{"compound": "α-cristobalite SiO2(101) with 4.9 single silanols per nm²", "system": "band of the rock of CH3 bonded to N (the 2nd highest in wavenumber of 3 such; 3 modes per cell) at the reacting site after the step Ge-O-H* + Hf(NMe2)4 → Ge-O-Hf(NMe2)3* + HNMe2 (earlier: GeCl4 binds at O-H and loses Cl as HCl, then H2O replaces the grafted group's Cl with OH, releasing HCl (three times)), 1.6 nm² cell", "method": "DFT (PBEsol)", "remark": "such values missed their lab check in r2SCAN+rVV10; the product may have lower forms", "harmonic wavenumber (intensity-weighted mean) [cm-1]": 1104}